Calculations on ScHf5N3 in C2/m with DFT-r2SCAN yield a single-crystal elastic constant C46 of 54.5 GPa.

Calculations on Na(H2SO4)3(HSO4) in P1 with r2SCAN+rVV10 yield a single-crystal elastic constant C24 of -9.5 GPa, a single-crystal elastic constant C25 of -2.6 GPa, a single-crystal elastic constant C26 of -1.5 GPa, a single-crystal elastic constant C34 of -0.6 GPa, a single-crystal elastic constant C35 of 2.0 GPa and a single-crystal elastic constant C36 of 3.7 GPa.

Calculations on Ba8PtRh2 in C2/m, #12 with r2SCAN+rVV10 yield a single-crystal elastic constant C11 of 26.4 GPa, a single-crystal elastic constant C12 of 11.5 GPa, a single-crystal elastic constant C13 of 4.2 GPa, a single-crystal elastic constant C22 of 24.9 GPa, a single-crystal elastic constant C23 of 8.1 GPa and a single-crystal elastic constant C33 of 20.0 GPa.

Calculations on CuTaS3 in P21/m with r2SCAN+rVV10 yield a single-crystal elastic constant C44 of 8.1 GPa, a single-crystal elastic constant C55 of 5.3 GPa, a single-crystal elastic constant C66 of 31.3 GPa, a single-crystal elastic constant C15 of 0.4 GPa, a single-crystal elastic constant C25 of -2.0 GPa and a single-crystal elastic constant C35 of 3.4 GPa.

With r2SCAN+rVV10, we obtain for C8H14O12Sr2 in P21/c, #14 a single-crystal elastic constant C11 of 66.3 GPa, a single-crystal elastic constant C12 of 24.0 GPa, a single-crystal elastic constant C13 of 34.1 GPa, a single-crystal elastic constant C22 of 62.4 GPa, a single-crystal elastic constant C23 of 24.9 GPa and a single-crystal elastic constant C33 of 86.1 GPa.

Calculations on AlCa2Pt2Sn3 in Cm, #8 with DFT-r2SCAN yield a single-crystal elastic constant C46 of -0.4 GPa.

With DFT-r2SCAN, we obtain for Ca2RuSn2 in C2/m, #12 a single-crystal elastic constant C46 of -3.2 GPa.

With r2SCAN+U, we obtain for MgMnO12V4 in C2, #5 a single-crystal elastic constant C11 of 102 GPa, a single-crystal elastic constant C12 of 42.1 GPa, a single-crystal elastic constant C13 of 37.8 GPa, a single-crystal elastic constant C22 of 80.7 GPa, a single-crystal elastic constant C23 of 32.7 GPa and a single-crystal elastic constant C33 of 110 GPa.

With DFT-r2SCAN, we obtain for OS2Sm2 in P21/c, #14 a single-crystal elastic constant C46 of -1.1 GPa.

Calculations on TiAl2 in Cmmm with DFT-r2SCAN yield a single-crystal elastic constant C11 of 217 GPa, a single-crystal elastic constant C12 of 63.4 GPa, a single-crystal elastic constant C13 of 73.2 GPa, a single-crystal elastic constant C22 of 229 GPa, a single-crystal elastic constant C23 of 65.8 GPa and a single-crystal elastic constant C33 of 208 GPa.

Calculations on C10H15Br2Cl3O in P21 with r2SCAN+rVV10 yield a single-crystal elastic constant C44 of 5.2 GPa, a single-crystal elastic constant C55 of 4.8 GPa, a single-crystal elastic constant C66 of 4.2 GPa, a single-crystal elastic constant C15 of 0.8 GPa, a single-crystal elastic constant C25 of 0.5 GPa and a single-crystal elastic constant C35 of 3.0 GPa.

Calculations on OSc3Zn in P63/m, #176 with DFT-r2SCAN yield a single-crystal elastic constant C11 of 188 GPa, a single-crystal elastic constant C12 of 59.6 GPa, a single-crystal elastic constant C13 of 39.0 GPa, a single-crystal elastic constant C33 of 198 GPa and a single-crystal elastic constant C44 of 37.3 GPa.